DFT results

SrCuAgSiSSe3 (space group P1) by DFT (PBEsol) → bulk modulus K 43 GPa
HfWS$_2$Te$_2$ (space group P-6m2, #187) by DFT (LDA) → bulk modulus K 50 GPa
Cu$_3$NbS$_3$Se (space group R3m, #160) by PET-MAD-S 1.6 (machine-learned potential) → bulk modulus K 39 GPa
Mo-Ni compound MoNi$_2$ (space group Cmcm, #63) by SevenNet-l3i5 (machine-learned potential) → bulk modulus K 242 GPa
Ti-Nb-In compound TiNb$_5$In$_2$ (space group I4/mmm, #139) by hybrid DFT (HSE06) → bulk modulus K 148 GPa
YSc3In4 (space group I4/mmm) by DFT (PBEsol) → bulk modulus K 70 GPa
Ni-Au-Ag compound Ni$_5$AuAg$_2$ (space group Fmm2, #42) by EAM (force field) → bulk modulus K 126 GPa
Sr$_2$AuAs (strontium gold arsenide) (space group R-3m, #166) by PET-OMat-S (machine-learned potential) → bulk modulus K 28 GPa
Ta$_2$Mo$_2$CN (space group P-3m1, #164) by hybrid DFT (HSE06) → bulk modulus K 287 GPa
Nb-Ru-Mn-Fe compound Nb$_3$Ru$_6$MnFe$_2$ (space group Immm, #71) by PET-OMat-S (machine-learned potential) → bulk modulus K 225 GPa
VMo$_2$N$_3$ (vanadium molybdenum nitride) (space group R32, #155) by hybrid DFT (HSE06) → bulk modulus K 394 GPa
Sn3InN (space group Pm-3m) by DFT (PBEsol) → bulk modulus K 68 GPa
In$_3$GaS$_2$Se$_4$ (space group P1, #1) by DFT (PBEsol) → bulk modulus K 26 GPa
Cr-Ir compound CrIr$_5$ (space group P-62m, #189) by SevenNet-l3i5 (machine-learned potential) → bulk modulus K 328 GPa
WCoIr (space group Imm2) by DFT (PBEsol) → bulk modulus K 319 GPa
FeAlO$_4$ (iron aluminum oxide) (space group P2$_1$/c, #14) by DFT (PBEsol) (remark: not the ground state) → bulk modulus K 223 GPa
In$_2$CuGa$_3$O$_6$ (indium copper gallium oxide) (space group C2/m, #12) by DFT (PBEsol) → bulk modulus K 144 GPa
Sc$_2$SbTe (space group P4/mmm, #123) by PET-OMAD-S (machine-learned potential) → bulk modulus K 70 GPa
YZnP (yttrium zinc phosphide) (space group P-6m2, #187) by DFT (PBEsol) → bulk modulus K 98 GPa
Mo$_3$WO$_6$ (molybdenum tungsten oxide) (space group R3, #146) by hybrid DFT (HSE06) → bulk modulus K 315 GPa
cobalt distannide (space group Fm-3m, #225) by PET-OMAD-S (machine-learned potential) → bulk modulus K 102 GPa
Cd3HgSSe3 (space group Amm2) by DFT (LDA) → bulk modulus K 67 GPa
HgB$_2$C$_8$N$_8$ (space group P-3m1, #164) by rVV10 → bulk modulus K 18 GPa
Sc2Ti2SiGe (space group Imma) by PET-OMat-S (machine-learned potential) → bulk modulus K 95 GPa
NbV5N3 (space group Cm) by PET-OMat-S (machine-learned potential) → bulk modulus K 252 GPa
La$_2$YO$_3$ (lanthanum yttrium oxide) (space group P-3m1, #164) by DFT (PBEsol) → bulk modulus K 143 GPa
NaPdO$_6$Br (space group P312, #149) by SevenNet-0+D3(BJ) (machine-learned potential) → bulk modulus K 49 GPa
aluminum monoxycarbide (space group P-4m2, #115) by MACE-MPA-0 (machine-learned potential) → bulk modulus K 174 GPa
MgGeSb$_2$O$_8$ (space group C2/m, #12) by MACE-MPA-0+D3(BJ) (machine-learned potential) → bulk modulus K 75 GPa
Sr$_2$BiCl (strontium bismuth chloride) (space group R-3m, #166) by PET-OMat-S (machine-learned potential) → bulk modulus K 20 GPa
Ca-La-Ag compound CaLaAg$_4$ (space group Imm2, #44) by PET-OMat-S (machine-learned potential) → bulk modulus K 52 GPa
NaAlSnS4 (space group I-4) by SevenNet-l3i5 (machine-learned potential) → bulk modulus K 22 GPa